DFT results

HfCoPdIn in P-43m by r2SCAN meta-GGA (remark: doubtful) → density of states within about 0.4 eV of the Fermi level 0.357 states/eV per atom, largest spin moment on one atom 1.545 μB
IrLaMgGe2 in F222, ordered F222 structure by r2SCAN meta-GGA → density of states within about 0.4 eV of the Fermi level 0.442 states/eV per atom, energy relative to the I-4m2 order 27.11 meV/atom